Simulation summary

amorphous SiO2 slab with 2.1 –OSiMe3/nm² and 2.1 OH/nm² on its surface, Hf atom (bonded to 4 I, and to 2 O of the surface) of intact adsorbed HfI4, coverage 0.69 per nm²; PBEsol ΔSCF on r2SCAN+rVV10 geometries (remark: its lab check passed, but had no case like this; one small patch, and a learned potential made the glass; the surface is metastable, as it has a lower form; its calibration, in a metal, may not carry over; less sure for a transition metal in a compound); Hf 4f7/2 core ionization energy (relative to the vacuum level of the surface with no adsorbate, calibrated using one experimental peak) 21.29 eV
gaseous TaBr5, name: tantalum pentabromide; binary-encounter-Bethe (BEB) theory on G0W0 levels//ωB97X-D3(BJ) (remark: not checked against measurements); total EI cross section (12 eV) 1.34 Å²; total EI cross section (15 eV) 5.83 Å²; total EI cross section (20 eV) 12.7 Å²; total EI cross section (30 eV) 20.6 Å²; total EI cross section (50 eV) 25.6 Å²; total EI cross section (70 eV) 25.8 Å²
a-In–Ga–Zn–O with cation ratio In:Ga:Zn = 2:3:1, In atom (bonded to 6 O at 2.09 to 2.30 Å), defect-free, quenched sample 8; LAK on r2SCAN geometries (remark: such values missed their lab check, which had only other elements; a learned potential made the glass); C_Q(¹¹⁵In) -274 MHz
bare θ-TaN(0001), Ta termination, ordered monolayer of the thiol C4H10S (R-SH → RS* + ½ H2, R = butyl), 3.84 molecules per nm², 2 per cell; optB88-vdW on rev-vdW-DF2 geometries (remark: not checked against measurements; noisy by about 0.05 eV); surface work function prior to functionalisation 5.26 eV
Si at an Cu site in a-Cu50Zr50, mean over sites; PBEsol on r2SCAN geometries (remark: the same calculation in r2SCAN missed its lab check; a learned potential made the glass; only 1 site gave a value; sites were chosen for an easy hop of the host's atom); Q − Q_self for the vacancy hop, with Cu as the self-diffusing atom (barrier difference less binding) 0.06 eV
amorphous In-Ga oxide (In:Ga = 1:5), O atom (bonded to 3 Ga at 1.88 to 1.93 Å), defect-free, quenched sample 5; LAK on r2SCAN geometries (remark: such values missed their lab check; a learned potential made the glass); nuclear quadrupole coupling constant C_Q of ¹⁷O 6.43 MHz
MgZnO2 (Pmc21) with Mo on 3.12% of the Zn sites (6.6×10²⁰ cm⁻³), ordered alloy, periodic array of neutral dopants, at the undoped r2SCAN lattice, site symmetry 1, no spin-orbit coupling; r2SCAN meta-GGA (remark: the same calculation in HSE06 missed its lab check; another form is close in energy, and other methods may prefer it); rigid-band optical effective mass of the undoped host along the a axis at the same electron density 0.429 mₑ; optical effective mass along b of the undoped host in the rigid-band approximation at the same electron concentration 0.448 mₑ; m*_opt ∥ c (undoped host, rigid bands, same n) 0.439 mₑ
4H-carborundum, Be_Si–Sc_Si pair, 4H polytype, charge 0, spin 1/2, on the quasi-cubic site of Si and the quasi-cubic site of Si, about C1 symmetry, nucleus: C with 4 Si at 1.88 to 1.89 Å, 2.88 Å from the atom with the most spin; r2SCAN on HSE06 geometries (remark: in a test radical the isotropic part was over 25% off the all-electron value); ¹³C Fermi contact term a 14.4 MHz; axial component b of the carbon-13 hyperfine tensor (A∥ = a + 2b) 3.97 MHz
amorphous gallium zinc oxide with an atomic Ga:Zn ratio of 1:2, O atom (bonded to 4 Zn; 3.95 Å from the defect) at an O vacancy (charge 0; the missing O was bonded to 1 Ga and 3 Zn; nearest metals Ga at 1.4 Å, Zn at 2.0 Å, Zn at 2.4 Å, Zn at 2.5 Å and Ga at 3.4 Å); HSE06 on r2SCAN geometries (remark: such values missed their lab check; a learned potential made the glass; includes a lasting rearrangement of the glass); nuclear quadrupole coupling constant C_Q of ¹⁷O -2.13 MHz
additional B atom in a-Ta36Si14N50, in one cell, at the highest saddle of the easiest endless path, with nearby atoms N 1.87, Si 1.96, Ta 2.07, Ta 2.11, Ta 2.19 Å away; r2SCAN meta-GGA (remark: a learned potential made the glass); imaginary vibrational wavenumber of the boron atom in a frozen host matrix, lowest of three modes 319 cm⁻¹; frozen-host B vibrational frequency ν2 (second of three in ascending order) 773 cm⁻¹; highest of the three normal-mode frequencies of boron in a rigid host 874 cm⁻¹
2×1 reconstruction of clean Si0.25Ge0.75(001), band of the antisymmetric deformation of SiH3 bonded to Si (2 modes per cell) at the reacting site after the step SiH4(g) → SiH3* + H* (at the two atoms of one dimer (bare Si and bare Si)), 2.5 nm² cell; r2SCAN+rVV10 (remark: not checked against measurements; the product may have lower forms); IR intensity per cell with the field normal to the surface 3.7 km/mol
a Ga vacancy near the interface of SiO2 on the polar faces of GaN, 3.3 Å into the GaN from interface 1, the Ga face, (0001), of GaN against SiO2, at a site bonded to 4 N; HSE06 hybrid DFT (remark: one site in one model; the defect moves or rebonds away from this site); total spin moment in charge state +2 1 Bohr magnetons; shortest N···N separation across the vacancy, charge state +2 1.44 Å; largest local magnetic moment by Hirshfeld analysis, on N, charge state +2 0.61 Bohr magnetons